Calculated properties

Task: estimate the a hydrogen-like model (on r²SCAN+rVV10's band mass) result for Cuᵢ in Ag₂CdSnSe₂S₂ (No. 5) (remark: a hydrogen-like estimate).
Answer: defect's donor level, below the conduction-band bottom 0.01 eV and defect's deepest level, from the nearer band edge 0.01 eV

Q: What does r²SCAN, against HSE06's band edges give for Gaᵢ in Cu₂ZnSnSe₂S₂ (No. 42)?
A: The defect's donor level, below the conduction-band bottom is 0.01 eV, the defect's acceptor level, above the valence-band top is 0.82 eV and the defect's deepest level, from the nearer band edge is 0.18 eV.